Relaxed structures from a DFT study of Co (P63/mmc); in tension along [0001]

They can include metastable forms, forms that only their symmetry keeps from distorting, and reference structures, such as a clean host or a free molecule. Many lattices were held, and may come from another functional.

The crystal (Co, net moment 3.2 μB), relaxed in PBEsol with its tensile strain held at 1% and its other strains free:
{"group": "P6_3/mmc", "cell": {"a": 2.452, "c": 4.008}, "sites": [["Co", "2c", "1/3", "2/3", 0.25]]}

The crystal (Co, net moment 3.2 μB), relaxed in PBEsol with its tensile strain held at 2.5% and its other strains free:
{"group": "P6_3/mmc", "cell": {"a": 2.446, "c": 4.068}, "sites": [["Co", "2c", "1/3", "2/3", 0.25]]}

The crystal (Co, net moment 3.2 μB), relaxed in PBEsol with its tensile strain held at 5% and its other strains free:
{"group": "P6_3/mmc", "cell": {"a": 2.435, "c": 4.167}, "sites": [["Co", "2c", "1/3", "2/3", 0.25]]}

The crystal (Co, net moment 3.3 μB), relaxed in PBEsol with its tensile strain held at 7.5% and its other strains free:
{"group": "P6_3/mmc", "cell": {"a": 2.425, "c": 4.266}, "sites": [["Co", "2c", "1/3", "2/3", 0.25]]}

The crystal (Co, net moment 3.3 μB), relaxed in PBEsol with its tensile strain held at 10% and its other strains free:
{"group": "P6_3/mmc", "cell": {"a": 2.418, "c": 4.366}, "sites": [["Co", "2c", "1/3", "2/3", 0.25]]}

The crystal (Co, net moment 3.3 μB), relaxed in PBEsol with its tensile strain held at 12.5% and its other strains free:
{"group": "P6_3/mmc", "cell": {"a": 2.411, "c": 4.465}, "sites": [["Co", "2c", "1/3", "2/3", 0.25]]}

The crystal (Co, net moment 3.4 μB), relaxed in PBEsol with its tensile strain held at 15% and its other strains free:
{"group": "P6_3/mmc", "cell": {"a": 2.404, "c": 4.564}, "sites": [["Co", "2c", "1/3", "2/3", 0.25]]}

The crystal (Co, net moment 3.4 μB), relaxed in PBEsol with its tensile strain held at 17.5% and its other strains free:
{"group": "P6_3/mmc", "cell": {"a": 2.398, "c": 4.663}, "sites": [["Co", "2c", "1/3", "2/3", 0.25]]}

The crystal (Co, net moment 3.4 μB), relaxed in PBEsol with its tensile strain held at 20% and its other strains free:
{"group": "P6_3/mmc", "cell": {"a": 2.392, "c": 4.763}, "sites": [["Co", "2c", "1/3", "2/3", 0.25]]}

The crystal (Co, net moment 3.5 μB), relaxed in PBEsol with its tensile strain held at 22.5% and its other strains free:
{"group": "P6_3/mmc", "cell": {"a": 2.386, "c": 4.862}, "sites": [["Co", "2c", "1/3", "2/3", 0.25]]}

The crystal (Co, net moment 3.5 μB), relaxed in PBEsol with its tensile strain held at 27.5% and its other strains free:
{"group": "P6_3/mmc", "cell": {"a": 2.376, "c": 5.06}, "sites": [["Co", "2c", "1/3", "2/3", 0.25]]}

The crystal (Co, net moment 3.5 μB), relaxed in PBEsol with its tensile strain held at 30% and its other strains free:
{"group": "P6_3/mmc", "cell": {"a": 2.373, "c": 5.159}, "sites": [["Co", "2c", "1/3", "2/3", 0.25]]}

The crystal (Co, net moment 3.5 μB), relaxed in PBEsol with its tensile strain held at 32.5% and its other strains free:
{"group": "P6_3/mmc", "cell": {"a": 2.369, "c": 5.259}, "sites": [["Co", "2c", "1/3", "2/3", 0.25]]}

The crystal (Co, net moment 3.5 μB), relaxed in PBEsol with its tensile strain held at 35% and its other strains free:
{"group": "P6_3/mmc", "cell": {"a": 2.366, "c": 5.358}, "sites": [["Co", "2c", "1/3", "2/3", 0.25]]}

The crystal (Co, net moment 3.5 μB), relaxed in PBEsol with its tensile strain held at 25% and its other strains free:
{"group": "P6_3/mmc", "cell": {"a": 2.381, "c": 4.961}, "sites": [["Co", "2c", "1/3", "2/3", 0.25]]}

The crystal (Co, net moment 3.5 μB), relaxed in r2SCAN with its tensile strain held at 1% and its other strains free:
{"group": "P6_3/mmc", "cell": {"a": 2.464, "c": 4.054}, "sites": [["Co", "2c", "1/3", "2/3", 0.25]]}

The crystal (Co, net moment 3.5 μB), relaxed in r2SCAN with its tensile strain held at 2.5% and its other strains free:
{"group": "P6_3/mmc", "cell": {"a": 2.457, "c": 4.115}, "sites": [["Co", "2c", "1/3", "2/3", 0.25]]}

The crystal (Co, net moment 3.6 μB), relaxed in r2SCAN with its tensile strain held at 5% and its other strains free:
{"group": "P6_3/mmc", "cell": {"a": 2.446, "c": 4.215}, "sites": [["Co", "2c", "1/3", "2/3", 0.25]]}

The crystal (Co, net moment 3.6 μB), relaxed in r2SCAN with its tensile strain held at 7.5% and its other strains free:
{"group": "P6_3/mmc", "cell": {"a": 2.438, "c": 4.315}, "sites": [["Co", "2c", "1/3", "2/3", 0.25]]}

The crystal (Co, net moment 3.7 μB), relaxed in r2SCAN with its tensile strain held at 10% and its other strains free:
{"group": "P6_3/mmc", "cell": {"a": 2.431, "c": 4.416}, "sites": [["Co", "2c", "1/3", "2/3", 0.25]]}

The crystal (Co, net moment 3.7 μB), relaxed in r2SCAN with its tensile strain held at 12.5% and its other strains free:
{"group": "P6_3/mmc", "cell": {"a": 2.424, "c": 4.516}, "sites": [["Co", "2c", "1/3", "2/3", 0.25]]}

The crystal (Co, net moment 3.8 μB), relaxed in r2SCAN with its tensile strain held at 15% and its other strains free:
{"group": "P6_3/mmc", "cell": {"a": 2.419, "c": 4.616}, "sites": [["Co", "2c", "1/3", "2/3", 0.25]]}

The crystal (Co, net moment 3.8 μB), relaxed in r2SCAN with its tensile strain held at 17.5% and its other strains free:
{"group": "P6_3/mmc", "cell": {"a": 2.414, "c": 4.717}, "sites": [["Co", "2c", "1/3", "2/3", 0.25]]}

The crystal (Co, net moment 3.9 μB), relaxed in r2SCAN with its tensile strain held at 20% and its other strains free:
{"group": "P6_3/mmc", "cell": {"a": 2.411, "c": 4.817}, "sites": [["Co", "2c", "1/3", "2/3", 0.25]]}

The crystal (Co, net moment 3.9 μB), relaxed in r2SCAN with its tensile strain held at 22.5% and its other strains free:
{"group": "P6_3/mmc", "cell": {"a": 2.408, "c": 4.917}, "sites": [["Co", "2c", "1/3", "2/3", 0.25]]}

The crystal (Co, net moment 3.9 μB), relaxed in r2SCAN with its tensile strain held at 25% and its other strains free:
{"group": "P6_3/mmc", "cell": {"a": 2.405, "c": 5.018}, "sites": [["Co", "2c", "1/3", "2/3", 0.25]]}

The crystal (Co, net moment 3.9 μB), relaxed in r2SCAN with its tensile strain held at 27.5% and its other strains free:
{"group": "P6_3/mmc", "cell": {"a": 2.402, "c": 5.118}, "sites": [["Co", "2c", "1/3", "2/3", 0.25]]}

The crystal (Co, net moment 3.9 μB), relaxed in r2SCAN with its tensile strain held at 32.5% and its other strains free:
{"group": "P6_3/mmc", "cell": {"a": 2.397, "c": 5.319}, "sites": [["Co", "2c", "1/3", "2/3", 0.25]]}

The crystal (Co, net moment 3.9 μB), relaxed in r2SCAN with its tensile strain held at 35% and its other strains free:
{"group": "P6_3/mmc", "cell": {"a": 2.395, "c": 5.419}, "sites": [["Co", "2c", "1/3", "2/3", 0.25]]}

The crystal (Co, net moment 3.9 μB), relaxed in r2SCAN with its tensile strain held at 37.5% and its other strains free:
{"group": "P6_3/mmc", "cell": {"a": 2.393, "c": 5.519}, "sites": [["Co", "2c", "1/3", "2/3", 0.25]]}

The crystal (Co, net moment 3.9 μB), relaxed in r2SCAN with its tensile strain held at 30% and its other strains free:
{"group": "P6_3/mmc", "cell": {"a": 2.399, "c": 5.218}, "sites": [["Co", "2c", "1/3", "2/3", 0.25]]}

The crystal (Co, net moment 3.8 μB), relaxed in r2SCAN with its tensile strain held at 18.75% and its other strains free:
{"group": "P6_3/mmc", "cell": {"a": 2.413, "c": 4.767}, "sites": [["Co", "2c", "1/3", "2/3", 0.25]]}

The crystal (Co, net moment 3.9 μB), relaxed in r2SCAN with its tensile strain held at 19.38% and its other strains free:
{"group": "P6_3/mmc", "cell": {"a": 2.412, "c": 4.792}, "sites": [["Co", "2c", "1/3", "2/3", 0.25]]}

The crystal (Co, net moment 3.3 μB), relaxed in RPBE with its tensile strain held at 1% and its other strains free:
{"group": "P6_3/mmc", "cell": {"a": 2.511, "c": 4.112}, "sites": [["Co", "2c", "1/3", "2/3", 0.25]]}

The crystal (Co, net moment 3.3 μB), relaxed in RPBE with its tensile strain held at 2.5% and its other strains free:
{"group": "P6_3/mmc", "cell": {"a": 2.504, "c": 4.173}, "sites": [["Co", "2c", "1/3", "2/3", 0.25]]}

The crystal (Co, net moment 3.4 μB), relaxed in RPBE with its tensile strain held at 5% and its other strains free:
{"group": "P6_3/mmc", "cell": {"a": 2.494, "c": 4.275}, "sites": [["Co", "2c", "1/3", "2/3", 0.25]]}

The crystal (Co, net moment 3.4 μB), relaxed in RPBE with its tensile strain held at 7.5% and its other strains free:
{"group": "P6_3/mmc", "cell": {"a": 2.485, "c": 4.376}, "sites": [["Co", "2c", "1/3", "2/3", 0.25]]}

The crystal (Co, net moment 3.4 μB), relaxed in RPBE with its tensile strain held at 10% and its other strains free:
{"group": "P6_3/mmc", "cell": {"a": 2.477, "c": 4.478}, "sites": [["Co", "2c", "1/3", "2/3", 0.25]]}

The crystal (Co, net moment 3.5 μB), relaxed in RPBE with its tensile strain held at 12.5% and its other strains free:
{"group": "P6_3/mmc", "cell": {"a": 2.47, "c": 4.58}, "sites": [["Co", "2c", "1/3", "2/3", 0.25]]}

The crystal (Co, net moment 3.5 μB), relaxed in RPBE with its tensile strain held at 15% and its other strains free:
{"group": "P6_3/mmc", "cell": {"a": 2.464, "c": 4.682}, "sites": [["Co", "2c", "1/3", "2/3", 0.25]]}

The crystal (Co, net moment 3.5 μB), relaxed in RPBE with its tensile strain held at 17.5% and its other strains free:
{"group": "P6_3/mmc", "cell": {"a": 2.458, "c": 4.784}, "sites": [["Co", "2c", "1/3", "2/3", 0.25]]}

The crystal (Co, net moment 3.6 μB), relaxed in RPBE with its tensile strain held at 20% and its other strains free:
{"group": "P6_3/mmc", "cell": {"a": 2.453, "c": 4.885}, "sites": [["Co", "2c", "1/3", "2/3", 0.25]]}

The crystal (Co, net moment 3.6 μB), relaxed in RPBE with its tensile strain held at 22.5% and its other strains free:
{"group": "P6_3/mmc", "cell": {"a": 2.448, "c": 4.987}, "sites": [["Co", "2c", "1/3", "2/3", 0.25]]}

The crystal (Co, net moment 3.6 μB), relaxed in RPBE with its tensile strain held at 27.5% and its other strains free:
{"group": "P6_3/mmc", "cell": {"a": 2.438, "c": 5.191}, "sites": [["Co", "2c", "1/3", "2/3", 0.25]]}

The crystal (Co, net moment 3.6 μB), relaxed in RPBE with its tensile strain held at 30% and its other strains free:
{"group": "P6_3/mmc", "cell": {"a": 2.435, "c": 5.292}, "sites": [["Co", "2c", "1/3", "2/3", 0.25]]}

The crystal (Co, net moment 3.6 μB), relaxed in RPBE with its tensile strain held at 32.5% and its other strains free:
{"group": "P6_3/mmc", "cell": {"a": 2.432, "c": 5.394}, "sites": [["Co", "2c", "1/3", "2/3", 0.25]]}

The crystal (Co, net moment 3.6 μB), relaxed in RPBE with its tensile strain held at 25% and its other strains free:
{"group": "P6_3/mmc", "cell": {"a": 2.442, "c": 5.089}, "sites": [["Co", "2c", "1/3", "2/3", 0.25]]}
